reaction Ru(Me-amd)2(CO)2* → Ru(CH3NC(CH3)NCH2)(Me-amd)(CO)2* + H* on Ru(0001) precovered with 10.1 H per nm², 1.59 nm² cell, Me-amd: N,N'-dimethylacetamidinate; harmonic transition-state theory on RPBE//rev-vdW-DF2 (remark: the search may have missed a lower arrangement of the layer; may be too fast, as any rise to the separated fragments isn't counted; the reactant is unbound in this method, so this means little); log10(kf/s⁻¹) at 200 °C 4.1; log10(kf/s⁻¹) at 300 °C 5.5; log10(kf/s⁻¹) at 400 °C 6.6
reaction MoH2Cp2* + H* → MoHCp2* + H2* on Mo(111); harmonic transition-state theory on rev-vdW-DF2 (remark: this method missed its lab check on barriers; the barrier may be far too high, as the path may not begin at the reactant's lowest pose); log10 of the forward rate coefficient in s⁻¹ per surface site at 200 °C, for unit coverages of the reactants -0.6; log10 of the forward rate coefficient in s⁻¹ per surface site at 300 °C, for unit coverages of the reactants 1.8; log10 of the forward rate coefficient in s⁻¹ per surface site at 400 °C, for unit coverages of the reactants 3.5; lg(k_rev/s⁻¹) at 300 °C, site-normalised, unit coverages -4.0
the reaction cyclo[C(CHCH)CCHCHCH]* + O* → cyclo[C(CCH)CCHCHCH]* + OH* on Rh(211); harmonic transition-state theory on RPBE//rev-vdW-DF2; log10 of the forward rate coefficient in s⁻¹ per surface site at 200 °C, for unit coverages of the reactants -0.7; log10 of the forward rate coefficient in s⁻¹ per surface site at 300 °C, for unit coverages of the reactants 1.8; log10 of the forward rate coefficient in s⁻¹ per surface site at 400 °C, for unit coverages of the reactants 3.6; lg(k_rev/s⁻¹) at 300 °C, site-normalised, unit coverages -1.1
H scission step SiH3OC(CH3)(CHC(CH3)(O))* → SiH2OC(CH3)(CHC(CH3)(O))* + H* on the (211) facet of Ir; harmonic transition-state theory on rev-vdW-DF2 (remark: this method missed its lab check on barriers; a lower, chelated state may have been missed; it probably has a faster way to split; the saddle is mainly another motion than the bond's breaking); log10(kf/s⁻¹) at 200 °C 10.3; log10(kf/s⁻¹) at 300 °C 10.6; log10(kf/s⁻¹) at 400 °C 10.8